First-principles data

* the gas-phase protolysis HfCl4 + CH3SH → Hf(CH3S)Cl3 + HCl: ωB97X-D3(BJ) length of the newly formed Hf–S bond in the first product 2.37 Å, Mayer's bond order for the new hafnium-sulfur bond in the first-listed product 1.21, first product's Hirshfeld charge on hafnium 0.59 e, new H–Cl bond length in the second product 1.28 Å, Mayer bond order (MBO) of the newly formed H–Cl bond in the second product 0.99